First-principles data

When ZrGe in Pnma is calculated with PBEsol, the average DOS within approximately ±0.2 eV of the Fermi level is 0.240 states/eV per atom.
When Ni$_{5}$Ir in Cm is calculated with r²SCAN, the average DOS within approximately ±0.2 eV of the Fermi level is 1.372 states/eV per atom, the DOS spin polarization near E$_{F}$ is -65.98 %, the Hill shear modulus is 88.99 GPa, the Young's modulus E in the Hill approximation is 236.9 GPa, the largest local spin magnetic moment μ$_{spin}$ is 0.872 μB and the Poisson's ratio (Voigt–Reuss–Hill average) is 0.331.
We ran HSE06 on a (11$\bar{2}$0)-oriented surface of ZrHf$_{2}$C$_{2}$N in P3m1 (t$_{film}$ = 4.9 Å) and found that its average DOS within approximately ±0.2 eV of the Fermi level is 0.294 states/eV per atom.
We ran r2SCAN+SOC on a (001)-oriented surface of SnPt$_{4}$ in Imma (t$_{film}$ = 22.0 Å) and found that its average DOS within approximately ±0.2 eV of the Fermi level is 0.694 states/eV per atom.
We ran r²SCAN on a (001)-oriented surface of RuTi$_{2}$ in Cmcm (t$_{film}$ = 11.0 Å) and found that its average DOS within approximately ±0.2 eV of the Fermi level is 1.011 states/eV per atom.
When a (100)-oriented film of Cu$_{2}$YbSi$_{2}$ (approximately 8 Å thick, with Au on the outermost Cu sites) is calculated with HSE06, the average DOS within approximately ±0.2 eV of the Fermi level is 0.353 states/eV per atom.
We ran PBEsol on a (101) film of TaAl6 (about 8 Å thick ({771} on the underlying cubic axes), with Ga for the outermost Al) and found that its average DOS within approximately ±0.2 eV of the Fermi level is 0.561 states/eV per atom.
When the (10-10) surface of Ti3MoAl2 in P-3m1 (11.6 Å film) is calculated with r²SCAN, the average DOS within approximately ±0.2 eV of the Fermi level is 0.650 states/eV per atom.
When a (100)-oriented surface of Ga$_{5}$Co$_{2}$Ba in Immm (t$_{film}$ = 10.1 Å) is calculated with r²SCAN, the average DOS within approximately ±0.2 eV of the Fermi level is 0.644 states/eV per atom.
We ran r2SCAN+SOC on a (101)-oriented surface of Al$_{3}$PtRu$_{2}$ in P4/mmm (t$_{film}$ = 8.6 Å) and found that its average DOS within approximately ±0.2 eV of the Fermi level is 0.513 states/eV per atom.
When a (11$\bar{2}$0)-oriented surface of Sn$_{2}$HfSc$_{3}$C$_{2}$ in P3m1 (t$_{film}$ = 8.3 Å) is calculated with r²SCAN, the average DOS within approximately ±0.2 eV of the Fermi level is 0.368 states/eV per atom.
We ran LDA on a (110)-oriented surface of ordered Ta$_{2}$W$_{0.5}$Mo$_{0.5}$ in P4/mmm (t$_{film}$ = 9.1 Å) and found that its average DOS within approximately ±0.2 eV of the Fermi level is 0.901 states/eV per atom.
When a (11$\bar{2}$0)-oriented surface of In$_{2}$Ag$_{3}$Au$_{3}$ in P3m1 (t$_{film}$ = 5.9 Å) is calculated with WC (remark: doubtful), the average DOS within approximately ±0.2 eV of the Fermi level is 0.420 states/eV per atom.
We ran PBEsol on a (111)-oriented surface of L12 Pd$_{3}$Y (t$_{film}$ = 11.7 Å) and found that its average DOS within approximately ±0.2 eV of the Fermi level is 0.547 states/eV per atom.
When a (001) film of Ba4PtP (about 10 Å thick (on the ordered crystal's own axes)) is calculated with optB88-vdW, the average DOS within approximately ±0.2 eV of the Fermi level is 0.880 states/eV per atom.
When a (11$\bar{2}$0)-oriented surface of AuSrAs in P$\bar{6}$m2 (t$_{film}$ = 11.0 Å) is calculated with r²SCAN, the average DOS within approximately ±0.2 eV of the Fermi level is 0.164 states/eV per atom.